Calculated properties

- CsInSn₂F₈ in P-1: DFT (r2SCAN) electron occupation of the 5s subshell per tin atom 1.7, occupied Sn 5s band centre relative to the VBM -2.89 eV, electron occupation of the 5p subshell per tin atom 0.9, occupied Sn 5p band centre relative to the VBM -3.14 eV, electron occupation of the 2p subshell per fluorine atom 5.6, occupied F 2p band centre relative to the VBM -3.63 eV